Crystal; Symmetry; System; Method; Remark; Result
Si substituting for Al at the coincidence interface of IrAl(110) with O-terminated α-quartz SiO2(0001); -; one solute atom per 1.27 nm², matched at 10:6 surface cells, rotated by 0°, SiO2 strained by 1.4% and -0.6%; r²SCAN; "not checked against measurements; an idealized interface, with no sites tried inside the SiO2; the partner has distorted; the host has moments that may be an artifact"; segregation energy at the most stable site, relative to a substitutional site in bulk IrAl (negative = favorable segregation) -1.39 eV
a-In-Zn-O (cation ratio In:Zn = 1:3); -; "O atom (bonded to 2 In and 2 Zn; 2.65 Å from the defect) at an O vacancy (charge +2; the missing O was bonded to 3 In and 1 Zn; nearest metals In at 2.0 Å, Zn at 2.3 Å, In at 2.4 Å, In at 2.7 Å and In at 3.5 Å)"; LAK on r2SCAN geometries; "such values missed their lab check; a learned potential made the glass; includes a lasting rearrangement of the glass; the sign means little, as η is near 1"; nuclear quadrupole coupling constant C_Q of ¹⁷O -2.70 MHz
amorphous In-Ga oxide (In:Ga = 3:1); -; "O atom (bonded to 2 In and 2 Ga; 2.77 Å from the defect) at an O vacancy holding one H (charge +1; as H on metal; the missing O was bonded to 3 In; nearest metals In at 2.2 Å, In at 2.5 Å, In at 2.6 Å, In at 2.8 Å and Ga at 3.0 Å)"; r²SCAN; "such values missed their lab check; a learned potential made the glass"; "nuclear quadrupole coupling constant C_Q of ¹⁷O 3.35 MHz; η_Q 0.39"
4H-SiC; P63mc; Re on Si's site, 4H polytype, charge +1, spin 1, on the quasi-cubic site of Si, about C3v symmetry, nucleus: C with 4 Si at 1.87 to 1.90 Å, 4.75 Å from the atom with the most spin, mean of 6 alike; r2SCAN on HSE06 geometries; in a test radical the isotropic part was over 25% off the all-electron value; "¹³C isotropic hyperfine parameter a_iso 1.69 MHz; dipolar ¹³C hyperfine coupling constant T (A∥ = a_iso + 2T) 0.27 MHz"
hydrogenated amorphous silicon-carbon alloy (a-SiC:H) with 42 at.% H (model composition Si40C44H60); -; reaction Si-C + CH3OH → Si-OCH3 + H-C of one molecule with one Si-C bond, at one 1.89 Å bond picked for a low product, with the attacked Si bonded to 4 C, and the leaving C to 1 H and 3 Si at angles of 84°, 113° and 116° to the bond, in the product; r2SCAN+rVV10; the glass is a bond-switching model; "leaving-group distance d(Si–C_lg) at the attacked Si 3.32 angstrom; internuclear distance r between the attacked silicon and the oxygen of the attacking molecule 1.67 angstrom; separation between the incoming molecule's O and the transferred H 2.61 angstrom; d(C_leaving–H_transferred) 1.09 angstrom"
a shorted capacitor of polar (Pca21) Hf0.5Zr0.5O2 (111) between Pt(111) electrodes; -; 6 cation planes thick, ordered alloy, fcc Pt strained to fit the film, abrupt single-domain model, polarization counted from cubic fluorite, with Y in place of all the outermost cations and 1/2 O removed for each outermost cation at its top interface; LDA on r2SCAN+rVV10 geometries; "not checked against measurements; an electrode reconstructed"; "change in mean electron barrier of both interfaces on polarization reversal (P_up − P_down) -0.34 eV; energy of the up-polarized state relative to the down-polarized state 0.05 J/m^2"
CuCp adsorbed on Al/Cu-terminated η2-CuAl(001) (axes b < c < a); -; -; RPBE//rev-vdW-DF2; the same calculation in rev-vdW-DF2 missed its lab check; formation energy with Cu(s), CH4(g) and H2(g) as reference states 6.39 eV
product complex of the gas-phase ligand exchange Ni(dmap)2 + SiH(CH3)3 → NiH(dmap) + Si(CH3)3(OCH(CH2N(CH3)2)(CH3)); -; "singlet; dmap: 1-dimethylamino-2-propoxide"; r2SCAN-D4//ωB97X-D3(BJ); not checked against measurements; ΔH_298 with respect to the isolated reactants -37.9 kJ/mol
alpha-quartz germanium dioxide; -; F-Al pair (F_O–Al_Ge), charge +1, spin 1/2, about C1 symmetry, nucleus: Ge with 4 O at 1.73 to 1.75 Å, 4.03 Å from the atom with the most spin; PBEsol on HSE06 geometries; "HSE06, which gave the structure, may spread the hole too far; the isotropic part lacks core polarization"; "isotropic hyperfine coupling A_iso of the ⁷³Ge nucleus 4.13 MHz; ⁷³Ge axial hyperfine parameter b (defined by A∥ = a + 2b) -0.07 MHz"
gaseous InCpMe; -; name: (cyclopentadienyl)(methyl)indium; binary-encounter-Bethe (BEB) theory on G0W0 levels//ωB97X-D3(BJ); not checked against measurements; "total ionization cross section at an incident electron energy of 8 eV 0.234 Å²; total ionization cross section at an incident electron energy of 10 eV 1.19 Å²; total ionization cross section at an incident electron energy of 12 eV 2.49 Å²; total ionization cross section at an incident electron energy of 15 eV 4.89 Å²; total ionization cross section at an incident electron energy of 20 eV 9.23 Å²; total ionization cross section at an incident electron energy of 30 eV 15.3 Å²"
a-In–Ga–Zn–O with cation ratio In:Ga:Zn = 3:1:1; -; "In atom (bonded to 4 O; 3.64 Å from the defect) at an O vacancy (charge 0; the missing O was bonded to 2 In and 2 Zn; nearest metals In at 1.6 Å, In at 1.8 Å, Zn at 2.3 Å, Zn at 2.5 Å and Zn at 3.2 Å)"; HSE06 on r2SCAN geometries; "such values missed their lab check, which had only other elements; a learned potential made the glass; includes a lasting rearrangement of the glass"; C_Q (e²qQ/h) of ¹¹⁵In -274 MHz
reaction H2* → 2 H* on Al-terminated γ-TiAl(110) precovered with 4.4 N(CH3)2 per nm²; -; surface cell area 1.37 nm²; RPBE//rev-vdW-DF2; "the saddle is mainly another motion than the bond's breaking; the reactant is unbound in this method, so this means little"; activation barrier relative to the adsorbed reactant 0.77 eV
zinc-blende gallium phosphide; F-43m; Rh substituting for Ga (Rh_Ga), spin state with total moment 0 μB for defect charge +2 and 1 μB for defect charge +1; r²SCAN; "one charge would lose its carrier to a band; such barriers missed their lab check, and real ones can be far lower"; "hole capture barrier E_b (classical, CCD, initial charge state q = +1) 0.05 eV; Marcus barrier for hole capture in charge state +1 0.04 eV"
zinc-blende SiGe; -; Ag substituting for Si (Ag_Si), atomically ordered alloy, net magnetization 2 μB/cell (q = -1), 1 μB/cell (q = -2); HISS; "the spin is unsure; from an extrapolated curve; such barriers missed their lab check, and real ones can be far lower"; "classical barrier to electron trapping by the defect in charge state -1, from configuration-coordinate curves 0.05 eV; hole capture barrier E_b (classical, CCD, initial charge state q = -2) 1.93 eV"
tantalum; Im-3m; kink in a step parallel to the [001] direction on the (110) facet, for the tantalum atom having 7 neighbors in a 3.41 Å radius, on the unreconstructed high-index (10 5 -1) face with one kink every 8.2 Å and 7.0 Å wide terraces; GGA-PBEsol; -; "displacement Δz from the ideal bulk site along the outward normal of the vicinal surface -0.31 angstrom; mean bond strain with respect to the bulk crystal -4.8 %; occupied d-band center relative to the Fermi level -1.53 eV"
tungsten disilicide; I4/mmm; Ca diffusion by exchange with a vacancy, Si-substitutional, in a pair with V_Si, rich limits at Δμ_i = 0 or zero vacancy formation energy, whichever is reached first, without other compounds; PBEsol on r2SCAN geometries; "the same calculation in r2SCAN missed its lab check; may not be converged with the cell's size; diffusion in real samples may be far faster"; "Q with thermal equilibrium vacancies (W-rich limit) 2.13 eV; Q with thermal equilibrium vacancies (Si-rich limit) 2.80 eV"
a-In–Ga–Zn–O with cation ratio In:Ga:Zn = 2:1:2; -; "O atom (bonded to 1 In, 1 Ga and 2 Zn; 3.87 Å from the defect) at interstitial H (charge +1; as a hydroxyl; nearest metals Zn at 2.5 Å, Ga at 2.5 Å, Zn at 2.5 Å, In at 2.7 Å and In at 2.7 Å)"; HSE06 on r2SCAN geometries; "such values missed their lab check; a learned potential made the glass; includes a lasting rearrangement of the glass"; nuclear quadrupole coupling constant C_Q of ¹⁷O 2.61 MHz
H_i in the interfacial region of GeO2 on Ge(111); -; 2.9 Å into the Ge from interface 1, bonded to 1 Ge at charge +1, bonded to 1 Ge at charge -1; TASK; "one site in one model; the same calculation in HSE06 missed its lab check"; ε(0/-1) − E_VBM, Ge 0.32 eV
*HCOOH → *CHOH + *O on CH3*-precovered Ru(0001), 5.9 CH3* nm⁻²; -; surface cell area 1.02 nm²; r2SCAN+rVV10//rev-vdW-DF2; "the same calculation in rev-vdW-DF2 missed its lab check on clean surfaces' barriers; any barrier to entering the layer is left out"; E_a,app (from the gas-phase reactant) 0.08 eV
2H-aluminum nitride; -; Sc-O pair (Sc_Al–O_N), charge 0, spin 1/2, about C1 symmetry, nucleus: Al with 4 N at 1.87 to 1.90 Å, 5.28 Å from the atom with the most spin; DD-PBE0 on HSE06 geometries; the isotropic part lacks core polarization; "²⁷Al Fermi contact coupling A_iso 29.8 MHz; ²⁷Al anisotropic hyperfine constant b (A∥ = a + 2b) 1.48 MHz"
h-boron nitride; -; Si-Be pair (Si_B–Be_B), at the measured lattice, charge -1, spin 1/2, about C1 symmetry, nucleus: N with 2 B at 1.42 to 1.43 Å and 1 Si at 1.70 Å, 1.7 Å from the atom with the most spin; HSE; this charge is never the stable one; "¹⁴N isotropic hyperfine coupling constant 20.5 MHz; ¹⁴N anisotropic hyperfine constant b (A∥ = a + 2b) 2.65 MHz; ¹⁴N quadrupole coupling constant e²qQ/h -1.10 MHz; quadrupolar asymmetry parameter η_Q 0.03; net spin within the atom's Voronoi cell 0.052 electrons; N_s↑ − N_s↓ in the atom's PAW sphere 0.007 electrons"
a-In–Ga–Zn–O with cation ratio In:Ga:Zn = 5:1:3; -; "O atom (bonded to 3 In and 1 Zn; 3.13 Å from the defect) at interstitial H (charge -1; as a hydroxyl; nearest metals In at 2.5 Å, In at 2.5 Å, Zn at 2.5 Å, In at 2.6 Å and In at 2.7 Å)"; r²SCAN; "such values missed their lab check; a learned potential made the glass; it may ionize in a larger cell; metals trap two of the electrons, and in HSE06 such forms are almost never as stable as charge +1; includes a lasting rearrangement of the glass"; "nuclear quadrupole coupling constant C_Q of ¹⁷O 1.91 MHz; η_Q 0.81"
C out-diffusion at Sc-terminated ScSi(010); -; axes c < a < b, 1.7×10¹⁴ C atoms/cm², most stable site 0–2.15 Å deep → most stable site on the surface; RPBE on rescaled rev-vdW-DF2 geometries; "not checked against measurements; a host atom moved far off its site; run without spin, though it may be magnetic"; overall electronic energy barrier (w/o ZPVE) 1.19 eV
transition state of the gas-phase addition MoO2Cl2 + SiH3N(CH3)2 → MoO(N(CH3)2)(SiH3O)Cl2; -; singlet pathway; ωB97X-D3(BJ); -; "imaginary frequency magnitude 185 cm⁻¹; Hirshfeld charge of the first reactant fragment -0.02 e"
HZO; Pc; vacancy-W pair (V_Zr–W_Hf), polar orthorhombic phase, Hf and Zr in alternate (001) planes, charge -3, spin 1/2, about C1 symmetry, nucleus: Zr with 7 O at 2.03 to 2.26 Å, 3.75 Å from the atom with the most spin; HSE; -; "net spin within the atom's Voronoi cell 0.008 electrons; N_s↑ − N_s↓ in the atom's PAW sphere 0.002 electrons; d-projected spin magnetization within the atom's PAW sphere 0.006 electrons"
atomic Cl adsorbed on Co/Si-terminated CoSi(100) precovered with 1.9 (EtCp) per nm²; -; surface cell area 1.56 nm²; optB88-vdW//rev-vdW-DF2; "the same calculation in rev-vdW-DF2 missed its lab check on clean surfaces; the clean surface's cell may differ in width"; change in adsorption energy relative to the clean surface (positive = weaker binding) -0.19 eV
bilayer of GaSe-type GaInS2 (S-In-Ga-S from the bottom) on HfSe2 sliding from AbC AbbA to AbC BccB stacking; -; site order bottom to top, uppercase = anion, coherently strained layers; LDA; not checked against measurements; peak interlayer shear stress (out of AbC AbbA stacking) 477 MPa
amorphous Al2SiO5; -; reaction Al-O + HCl → Al-Cl + H-O of one molecule with one Al-O bond, at one 1.81 Å bond picked as typical, with the attacked Al bonded to 4 O, and the leaving O to 1 Si and 2 Al at angles of 112° and 122° to the bond; transition-state theory on r2SCAN+rVV10; "not checked against measurements; a learned potential made the glass; other bonds change too; may be several orders of magnitude too high; the search is unsure in glasses with a metal; no tunnelling or back reaction"; log10 of the reaction rate per bond in s⁻¹ at 25 °C, in equilibrium with the gas at 1 bar -27.7
cubic Y2O3; Ia-3; Hf on Y's site next to N on O's site, charge -1, spin 1/2, on the Y site with 6 O at a mean 2.28 Å, about C1 symmetry, nucleus: Y with 6 O at 2.24 to 2.36 Å, 3.8 Å from the atom with the most spin; PBEsol on HSE06 geometries; -; net spin within the atom's Voronoi cell 0.130 electrons
InAl3As4; P-43m; Co substituting for Al (Co_Al), alloy with ordered site occupancies; HSE; "less sure for a partly filled d or f shell; this method missed its lab check"; "trap level E_t − E_v (0/-) 0.26 eV; trap depth E_c − E_t (0/-) 1.89 eV"
Sc2O3 (amorphous); -; one Ar atom, at one supercell's bottleneck, with a closest Ar–O contact of 2.46 Å and its centre 2.05 Å from the nearest atom of the empty host; r2SCAN+rVV10; "not checked against measurements; a learned potential made the glass; bonds of the glass change; the gas only turns or shifts at the saddle; a lower path may be missing"; "bottleneck energy of the easiest permeation path through the glass, relative to the permeant in vacuum 4.59 eV; diffusion energy barrier ΔE_diff (top of the easiest pathway through the glass, with the lowest-energy site as zero) 2.49 eV; ΔE_ZPE for the barrier to permeation 0.03 eV"
Ga_Si near the SiO2/Al0.25Ga0.75N heterointerface on the polar faces; -; 6.0 Å into amorphous SiO2 from interface 1 (metal-polar Al0.25Ga0.75N(0001)/SiO2), site bonded to 4 O; HSE; "one site in one model; includes a wider rearrangement of the stack; this method missed its lab check; includes rebonding"; "defect transition level above the valence band of Al0.25Ga0.75N for charge 0 → -1, without lattice relaxation after the transition 2.47 eV; structural relaxation energy after vertical charging, q = 0 to q = -1 1.79 eV; mass-weighted distortion ΔQ (0/-1) 13.8 amu^½ Å"